DFT results

rev-vdW-DF2 predicts that CH3I adsorbed on Cu(111) has a vibrational zero-point energy change accompanying adsorption of 0.01 eV, a q_Bader(ads) of 0.11 e, a ΔΦ upon adsorption (1 adsorbate per 0.9 nm²) of -0.96 eV and a largest harmonic frequency of the adsorbed species of 3105 1/cm.
ωB97M-V//ωB97X-D3(BJ) gives the gas-phase dissociative ionization e⁻ + AlH3(OMe2) → AlH2(OMe2)⁺ + H + 2 e⁻ (remark: not checked against measurements) a thermodynamic threshold energy at 0 K of 8.91 eV.
r2SCAN+rVV10 predicts that the reaction SnH4(g) + H* → SnH3* + H2(g) (exchange with a surface group; the two bonds swap partners) at a surface Ge atom next to Ge on H-covered Si(001)-2×1 (2.36 nm² cell) has a transition-state interatomic distance of the Sn–Ge bond made in the reaction of 3.55 Å, a R(H-H) in the transition-state geometry, new bond of 0.82 Å, a TS bond length of the Sn–H bond that is cleaved of 2.25 Å, a TS bond length of the Ge–H bond that is cleaved of 2.25 Å and a lower bound on the imaginary mode frequency at the first-order saddle point of 262 1/cm.
r2SCAN-D4/SMD//B3LYP-D4 predicts that the rupture of the Si–N bond of Si(NH2)3-NHSiH3 (a molecular model of silicon nitride) by the OH⁻ anion together with the N(CH3)4⁺ cation in water (3 further explicit waters, etchant at 1 mol/L, its parts already together, associative path) (remark: this method missed its lab check) has a Gibbs energy change ΔG for forming the prereaction complex from the separated reactants at 25 °C of 21.3 kJ/mol, a ΔG‡(TS1) vs. separated reactants (Si–O formation, 25 °C) of 69.3 kJ/mol, a relative free energy ΔG of the adduct IM1 at 25 °C (separated reactants taken as zero) of 30.0 kJ/mol, a relative Gibbs energy of TS2 (hydrogen transfer, 25 °C, separated reactants as zero) of 24.5 kJ/mol, a relative Gibbs energy of the adduct INT2 (25 °C, separated reactants as zero) of 12.6 kJ/mol and a Gibbs free energy of the third intermediate (adduct) relative to the separated reactants at 25 °C of 54.3 kJ/mol.
hybrid DFT (HSE06) predicts that Co2Si-type SnPd2 (r2SCAN structure, axes b < a < c) has a ballistic conductance per unit area across the (001) plane of 0.454 ×10¹⁵ S/m², a ballistic conductance per unit area across the (100) plane of 0.537 ×10¹⁵ S/m², a ballistic conductance per unit area across the (010) plane of 0.569 ×10¹⁵ S/m², a ballistic conductance per unit area across the (110) plane of 0.569 ×10¹⁵ S/m², a ballistic conductance per unit area across the (101) plane of 0.499 ×10¹⁵ S/m² and a ballistic conductance per unit area across the (011) plane of 0.544 ×10¹⁵ S/m².
DFT (LDA) gives rutile TiO2 with 3 Ga for Ti and 1 interstitial Ga in 12 formula units (lowest arrangement found, stress-free, space group P1, the ideal rutile cell's axes a ≤ b) (remark: the same calculation in r2SCAN+rVV10 missed its lab check; the rutile cell can't hold a distortion that may lower it; undoped rutile TiO2 comes out much too soft) a soft-mode frequency (E ∥ a) of 123 1/cm, a frequency of the soft mode polarized along b of 75 1/cm, a frequency of the soft mode polarized along c of 81 1/cm, a relative weight of the soft mode in the phonon part of the permittivity (E ∥ a) of 0.14, a fraction of the b-axis ionic permittivity due to the soft mode of 0.24 and a Δε_soft/ε_ion along c of 0.17.
PBE0-D3(BJ) predicts that gaseous B(iBu)Cl2 has a molecular dipole of 1.55 D, a HOMO level of -8.74 eV, a calculated H-L gap of 7.49 eV, a zero-point vibrational energy (ZPVE) of 337.4 kJ/mol, a standard-state entropy at 298 K of 396 J/(mol K) and a calculated harmonic wavenumber of the strongest IR absorption band of 935 1/cm.
hybrid DFT (HSE06) predicts that C substituting for O in TiZrPb2O6 (space group R3m, No. 160) (on the 9b site with 1 Zr + 1 Ti + 1 Pb neighbours at a mean 2.19 Å) (remark: an unsure finite-size correction; the host's gap is unsure) has an ε(6+/4+) − E_v of 2.32 eV and an E_c − ε(6+/4+) of 1.61 eV.